First-principles data

When the (Y_La–Y_La) defect complex in A-La₂O₃ (charge +1, spin 1/2, about Cs symmetry, nucleus: La with 7 O at 2.35 to 2.74 Å, 4.76 Å from the atom with the most spin) is calculated with DD-PBE0 on HSE06 geometries (remark: the isotropic part lacks core polarization), the isotropic ¹³⁹La hyperfine coupling a is 8.86 MHz and the axial ¹³⁹La hyperfine coupling b (A∥ = a + 2b) is 4.73 MHz.